DFT results

When La5In2Ge (space group I4/mcm) is calculated with r²SCAN, the density is 6.42 g/cm³, the energy relative to competing phases is 25 meV per atom, the cohesive energy is 4.17 eV/atom and the DOS at E_F is 0.78 per eV per atom.
When Mn₃VP₄ (space group Pm) (spin-unpolarized) is calculated with r²SCAN, the density is 5.97 g/cm³, the cohesive energy is 3.98 eV/atom and the DOS at E_F is 0.902 per eV per atom.
We ran r²SCAN on AlSmSrO₄ (space group Cmcm) and found that its density is 6.43 g/cm³ and its energy relative to competing phases is 20 meV per atom.
When C36 Zn₂Nb is calculated with r²SCAN, the density is 8.40 g/cm³, the energy relative to competing phases is -28 meV per atom, the cohesive energy is 3.36 eV/atom and the DOS at E_F is 0.28 per eV per atom.